Simulation summary

Q: What does AMSET without the carriers' screening of phonons (r2SCAN's bands fitted to HSE06's, with spin-orbit coupling) give for potassium titanium oxide (K2TiO3) [Cmcm]?
A: The hole mobility at 300 K (AMSET) is 3 cm²/(V s), the AMSET-calculated p-type power factor maximized over carrier concentration at 300 K is 1.4 μW/(cm K²), the AMSET thermopower at 300 K for 10¹⁹ cm⁻³ hole doping is 412 μV K⁻¹, the peak p-type ZT at 300 K with an assumed lattice thermal conductivity is 0.04, the AMSET hole mobility along the second-best axis at 300 K is 2 cm²/(V s) and the polar optical phonon scattering rate of holes in the pure crystal at 300 K is 302.3 per ps.

Task: estimate the DFT-r2SCAN result for CaPbTi2O6 [Pmc21].
Answer: total magnetic moment per atom 0.00 μ_B/atom

Task: estimate the DFT-r2SCAN result for CuGaSiSe4 [I-4].
Answer: κ_L along a at 300 K (BTE, r2SCAN) 6.34 W/m-K, lattice thermal conductivity along the b axis at 300 K (BTE, r2SCAN) 6.34 W/m-K, r2SCAN BTE lattice thermal conductivity along c at 300 K 8.93 W/m-K, mean free path above which phonons carry half of the heat at 300 K (Boltzmann transport, r²SCAN) 121.3 nm, direction-averaged phonon thermal conductivity of the isotopically pure crystal at 300 K from the Boltzmann transport equation with r2SCAN 7.33 W/m-K and proportion of heat-carrying phonon scattering due to four-phonon interactions in an r2SCAN BTE calculation at 300 K 10.2 %

Task: estimate the DFT-r2SCAN result for V6MnGe [P4/mmm].
Answer: volumetric mass density 6.88 g/cm³, signed distance to the hull of all other phases (positive above) 85 meV/atom, cohesion energy 4.56 eV per atom and density of states at the Fermi level 0.60 per eV per atom